Computed values

r2SCAN run on rhombohedral Zr2Re3Zn (No. 166) finished: atomic volume = 17.0 Å³ per atom
r2SCAN run on hexagonal Sc2TiAl (No. 193) finished: atomic volume = 20.0 Å³ per atom
r2SCAN run on Ca2RhSi (P21/c) finished: atomic volume = 23.8 Å³ per atom
r2SCAN run on Cu2Mo2O5 (Pmma) finished: atomic volume = 12.8 Å³ per atom